Computed values

We ran r2SCAN+rVV10 on the (010) facet of Nb-Rh-Ni compound NbRhNi (Amm2) (film thickness 7.2 Å) and found that its work function φ is 4.4 eV.
When the (110) surface of B2 ZrCo (Pm-3m) (13.3 Å film) is calculated with DFT-r2SCAN (remark: not the ground state), the electronic density of states near the Fermi level (within about 0.2 eV) is 0.604 states/eV per atom, the spin polarization near the Fermi level is 27.41 % and the maximum atom-resolved spin moment is 1.486 μ_B.
When the tantalum niobium germanide TaNb$_2$Ge$_2$ (P4/mbm) is calculated with PET-MAD-S 1.6 (machine-learned potential) (remark: without LO-TO splitting), the highest-frequency Γ mode without LO–TO splitting is 268 cm⁻¹.
When TiNb2Ga3 (P2/m) is calculated with r2SCAN+SOC, the electronic density of states near the Fermi level (within about 0.4 eV) is 0.447 states/eV per atom.